Calculated properties

crystal, space group, system, experimental value, theory, remark, result
BaSnZnSb2, Cc, "S substituting for Sb (8-fold site), 1 in 12", -, HISS, doubtful, density of electronic states g(E) within roughly 0.4 eV on either side of the Fermi level 0.143 states/eV per atom
Rh2O3(II)-type ferric oxide, No. 60, -, "Fe2O3 (α, corundum, R-3c): ordered moment 5 μB (for Fe, approximate, neutron diffraction)", GGA-PBEsol, -, density of electronic states g(E) within roughly 0.4 eV on either side of the Fermi level 0.777 states/eV per atom; DOS spin polarization near EF -82.88 %; largest on-site spin moment 0.887 μ_B
hexagonal ZnAgMg, No. 187, "Cd-on-Zn substitution, on 1 of 12 sublattice sites", -, HSE, -, density of electronic states g(E) within roughly 0.4 eV on either side of the Fermi level 0.232 states/eV per atom
ZrGaAl2, P4/mmm, "neutral Al vacancy, 32-atom cell", -, GGA-PBEsol, -, density of electronic states g(E) within roughly 0.4 eV on either side of the Fermi level 0.393 states/eV per atom